RuPt2AgAl2 [P-4m2] | PBEsol+DMFT | calculated energy gap 0.0 eV
Mo3Se3S2Te [P1] | r²SCAN+rVV10 | cell volume per atom 21 Å³/atom
Cl2Mg2Se [P-3m1, No. 164] | rev-vdW-DF2 (remark: without LO-TO splitting) | highest Γ-point phonon frequency 357 cm^-1
Ca3Cd2Cu2As4 (calcium cadmium copper arsenide) [P-3m1, No. 164], -1.5% biaxial strain parallel to (11-20) | PBEsol | energy difference ΔE with respect to the unstrained lattice 3.787 meV atom⁻¹ | half-trace of the in-plane stress tensor (compression negative) -1.972 GPa
Hf2Zr2P (hafnium zirconium phosphide) [P-3m1, No. 164] | r2SCAN | cell volume per atom 22 Å³/atom
CdHgS3SeZn2 [Pm, No. 6] | SevenNet-l3i5 (machine-learned potential) | speed of sound (shear waves, polycrystal) 1.860 km/s | Θ_D (elastic) 215.6 K
Ba2GaNbO6 (barium gallium niobium oxide) [Fm-3m, No. 225] | PBEsol (remark: without LO-TO splitting) | highest Γ-point phonon frequency 767 cm^-1
Sr-Pd-Pt-Sn compound Sr2PdPtSn6 [Amm2, No. 38] | BEEF-vdW | density of electronic states g(E) within roughly 0.2 eV on either side of the Fermi level 0.379 states/eV per atom
CsYSnCl6 (cesium yttrium tin chloride) [P312, No. 149], -0.75% biaxial strain parallel to (0001) | r2SCAN (remark: without LO-TO splitting) | highest Γ-point phonon frequency 254 cm^-1
BaP2S8Ti [P-3, No. 147] | MGGAC | directionally averaged hole effective mass (harmonic mean) 1.112 m0
Ag2GeSnTe4 [Fmm2, No. 42] | r2SCAN (remark: without LO-TO splitting) | highest Γ-point phonon frequency 218 cm^-1
SrCaIn2Sn8 [C2/m] | HISS | cell volume per atom 29 Å³/atom
CHf2N3Zr2 [P4/mmm, No. 123] | PBEsol | room-temperature resistivity 13 uOhm cm
MgSnAsP [I212121], on the lattice of MgGeAsP | PBEsol (remark: without LO-TO splitting) | highest Γ-point phonon frequency 412 cm^-1
LaZrAu2Ge2 (lanthanum zirconium gold germanide) [P-3m1, No. 164] | HSE06 | cell volume per atom 21 Å³/atom
ILaO4Sc2 [P4/mmm, No. 123] | HSE06 | cell volume per atom 17 Å³/atom